formula, space group, theory, remark, E_f [eV atom⁻¹]
Cd7S2Se3Te2, "R3m, No. 160", DFT-r2SCAN, -, -0.69
InAlPAs, "Pmm2, No. 25", PET-OMAD-S (machine-learned potential), -, -0.34
CuZn2AlS4, "I-42m, No. 121", DFT-PBEsol, -, -0.84
YCu2GeP, "I4mm, No. 107", PET-OMat-S (machine-learned potential), -, -0.58
HfSn3O8, P2, DFT-r2SCAN, -, -2.32
InGa5B2N8, "R3m, No. 160", MACE-MPA-0 (machine-learned potential), -, -0.31
TaWSiC3, "P3m1, No. 156", TM, -, 0.22
BaZn, "Pm-3m, No. 221", DFT (LDA), doubtful: it includes the strain energy of another functional's geometry, -0.08
Sc2GaN3, "P3m1, No. 156", PET-OMAD-S (machine-learned potential), -, -1.31
MgRuRhSi, F-43m, SCAN, -, -0.69
Pb3CdTe4, "C2/m, No. 12", DFT-PBEsol, -, -0.34
NaK2Cl3, "I4/mmm, No. 139", DFT-r2SCAN, -, -2.16